Computed values

Compound	Case	Theory	Remark	Be 1s XPS chemical shift vs. Be on the Al site (q = -1) [eV]
AlN	Be_Al–Si_Al complex, charge 0, atom: Be with 4 N at 1.79 to 2.01 Å, part of the defect	HSE06 ΔSCF on r²SCAN geometries	such values missed their lab check, which had only other elements	0.69